β-silicon nitride, substitutional In impurity at the Si site, charge state -3, In relaxed off-center, resembling an interstitial–vacancy pair | hybrid DFT (HSE06) (remark: its small supercell probably lowers the symmetry) | distance r(In–N) to the nearest N (counting atoms neighbouring In or its initial position) 2.19 angstrom | radial force constant for the shortest In–N contact (counting N atoms neighbouring In or its unrelaxed site) 6.5 eV/Å² | length of each of the 2nd through 3rd shortest In–N contacts, counting neighbors of In and of its unrelaxed position 2.29 angstrom | In–N stretching force constant for the 2nd to 3rd nearest N atoms among the neighbors of In and of its initial site 3.4 eV/Å² | 4th shortest In···N contact distance among N atoms adjacent to In or to its initial position 3.74 angstrom | stretching constant k(In–N) for the 4th nearest N among atoms neighboring In or its starting site -0.5 eV/Å²
GaN (gallium(III) nitride), substitutional In impurity at the Ga site, neutral charge state | DFT (PBEsol) | nearest-neighbor In–N distance (3 N atoms) 2.10 angstrom | force constant k of the In–N stretch (3 nearest N atoms) 10.0 eV/Å² | In–N distance (4th nearest N atom) 2.11 angstrom | k_stretch(In–N) for the 4th nearest N 9.1 eV/Å²
InN (indium(III) nitride) | DFT (r2SCAN) | nearest-neighbor In–N distance (3 N atoms) 2.16 angstrom | force constant k of the In–N stretch (3 nearest N atoms) 7.0 eV/Å² | In–N distance (4th nearest N atom) 2.17 angstrom | k_stretch(In–N) for the 4th nearest N 6.5 eV/Å²